molybdenum [Im-3m], ledge along [-111] on the (211)-oriented surface, unreconstructed, monatomic step, from vicinal (523), terrace width 11.1 Å
functional: r2SCAN+rVV10 on rescaled PBEsol geometries
remark: this method missed its lab check
ledge formation energy per edge repeat unit: 205 meV
E_step per unit length: 75.0 meV/Å

diamond cubic Si [Fd-3m], N on Si's site, charge -1, N relaxed off the site, no free-carrier scattering, 1e20 defects/cm³
functional: HSE06 (partly with r2SCAN force constants) + T-matrix and Boltzmann transport
remark: the same calculation in r2SCAN missed its lab check on dopants that give free carriers; from a small supercell, whose images affect the defect strongly
lattice thermal conductivity at 300 K with a boundary scattering length of 20 nm: 12.7 W/(m·K)
lattice thermal conductivity at 300 K with a boundary scattering length of 100 nm: 23.1 W/(m·K)
lattice thermal conductivity at 300 K with a boundary scattering length of 1000 nm: 35.2 W/(m·K)

Si2N2O [Cmc21], interstitial H next to interstitial H, charge 0, atom: N with 3 Si at 1.71 to 1.72 Å, 4.5 Å from the defect
functional: HSE06 ΔSCF on r2SCAN geometries
remark: such values missed their lab check
ΔBE(N 1s) vs. defect-free bulk: -0.07 eV

tungsten disilicide [I4/mmm], Co diffusion via vacancies, on the W sublattice, in a pair with one W vacancy
functional: r2SCAN
remark: not checked against measurements; may not be converged with the cell's size
solute–vacancy binding energy (positive = attractive): 0.22 eV

near-interface Si dangling-bond defect backed by one N and two C at nitrided SiO2 on 4H-SiC(11-20), 0.6 Å into the 4H-SiC from interface 1, total charge 0, reaction: Si• + HCl → Si-Cl + H
functional: HISS
remark: one path at one site in one model; the start is hardly a minimum; the reactants have a lower arrangement; not checked against measurements
initial-state energy relative to the isolated neutral dangling bond and gas-phase HCl: 0.92 eV

aqueous conversion of [Co(C3H2O4)(OH)(H2O)3]⁻ (octahedral, quartet, ligand bound by 2 carboxyl O) to [Co(C3H2O4)(OH)(H2O)]⁻ (tetrahedral, quartet, ligand bound by 2 carboxyl O), balanced by liquid water; ligand, in any protonation state: malonate
functional: r2SCAN-D4/SMD//B3LYP-D4 with no outer waters
remark: not checked against measurements
Gibbs energy change under standard-state conditions at 25 °C: -8.9 kJ/mol

In-Ga-O in the amorphous phase (In:Ga at. ratio 1:1), O atom (bonded to 1 In and 2 Ga; 2.90 Å from the defect) at an O vacancy (charge 0; the missing O was bonded to 1 In and 2 Ga; nearest metals Ga at 1.5 Å, Ga at 1.6 Å, In at 2.3 Å, In at 3.5 Å and Ga at 3.6 Å)
functional: HSE06 on r2SCAN geometries
remark: such values missed their lab check; a learned potential made the glass; includes a lasting rearrangement of the glass
¹⁷O C_Q: 5.15 MHz

the third transition state in the aqueous cleavage of the Ge-S bond of Ge(OH)3-SGeH3 (a cluster model of sulfur-passivated germanium) by HF with H3O⁺, 3 further explicit waters, etchant at 1 mol/L, its parts already together, associative path; at this point: Ge-S breaks
functional: ωB97M-V/SMD//B3LYP-D4
Ge(central)–S(leaving) Wiberg index: 0.21
intrinsic atomic orbital (IAO) charge on the Ge center: 1.78 e
partial charge on the leaving sulfur from intrinsic atomic orbital analysis: -0.28 e

atomic C adsorbed on Al/Sc-terminated Al3Sc(111) precovered with 13.8 Al per nm², lateral cell area: 1.16 nm²
functional: r2SCAN+rVV10//rev-vdW-DF2
remark: the same calculation in rev-vdW-DF2 missed its lab check on clean surfaces
reaction energy of formation from gaseous CH4 and gaseous H2: 1.38 eV

(10-10) surface of AlN with one NH2 group bonded to each outermost aluminum and one hydrogen atom to each outermost nitrogen, band of the twist of NH2 bonded to Al and Hf (mixed with the wag of NH2 bonded to Al and Hf; one mode per cell) at the reacting site after the step N-H* + Hf(NMe2)4 → N-Hf(NMe2)3* + HNMe2, A_cell = 0.9 nm²
functional: rev-vdW-DF2
remark: the product may have lower forms
vibrational frequency in the harmonic approximation: 887 cm-1

glassy InGaZnO4, O atom (bonded to 1 In, 1 Ga and 2 Zn; 3.21 Å from the defect) at interstitial H (charge +1; as a hydroxyl; nearest metals Ga at 2.4 Å, Zn at 2.5 Å, Zn at 2.7 Å, Zn at 2.8 Å and Ga at 3.0 Å)
functional: r2SCAN
remark: such values missed their lab check; a learned potential made the glass
¹⁷O C_Q: -3.18 MHz
electric field gradient asymmetry parameter: 0.39

CH3OH* dissociation to CH2OH* and H* on the PhEt-covered Ru(0001) surface (1.3 PhEt/nm²), 1.59 nm² cell, PhEt: ethylbenzene
functional: r2SCAN+rVV10//rev-vdW-DF2
remark: the same calculation in rev-vdW-DF2 missed its lab check on clean surfaces' barriers; any barrier to entering the layer is left out
ETS relative to the gas-phase reactant: -0.02 eV

interstitial N at the coincidence interface of tetragonal WSi2(110) with Ti-terminated TiN(111), one solute atom per 0.71 nm², matched at 4:9 surface cells, rotated by 0.2°, TiN strained by 1.2% and 0.4%
functional: r2SCAN
remark: this method missed its lab check; an idealized interface, with no sites tried inside the TiN; the conductor would break within itself first
solute-induced change in the work of separation per solute atom in the Rice-Wang model, solute on the TiN side after fracture (negative = embrittling): -1.94 eV
change in interfacial work of separation ΔW_sep per area, solute on the TiN side after fracture: -0.44 J m-2

RhAl(110) slab with one As atom substituted at the Rh site 4.3 Å below its Al/Rh-terminated surface
functional: rev-vdW-DF2
vertical offset of As above the highest atoms of the clean substrate: -4.07 Å
As displacement from the ideal lattice site: 0.26 Å
shortest As–Al distance: 2.63 Å
shortest As–Rh distance: 2.75 Å
As Bader charge: -0.95 e
maximum host-atom displacement: 0.24 Å

amorphous In-Ga-Zn-O (In:Ga:Zn = 4:2:3), O atom (bonded to 2 In and 1 Zn; 3.06 Å from the defect) at an O vacancy holding two H (charge +2; as one H on metal and a hydroxyl; the missing O was bonded to 4 In; nearest metals In at 2.1 Å, In at 2.3 Å, In at 2.6 Å, In at 2.6 Å and In at 3.3 Å)
functional: LAK on r2SCAN geometries
remark: such values missed their lab check; a learned potential made the glass
¹⁷O C_Q: 3.64 MHz

the third transition state in the aqueous cleavage of the Si-O bond of Si(OH)3-OHf(OH)3 (a cluster model of a silicate of Hf) by HF, 3 further explicit waters, etchant at 1 mol/L, associative path; at this point: Si-O breaks
functional: B3LYP-D4/C-PCM
silicon–oxygen separation along the bond to the leaving group: 2.569 Å
abs(ν_imag): 79 cm-1